Calculated properties

compound	case	theory	energy relative to the unstrained cell [meV/atom]	uniaxial stress, positive in tension [GPa]
cubic diamond (C)	uniaxial [110] strain of -1.5%, laterally clamped	PET-OMat-S (machine-learned potential)	4.730	-17.72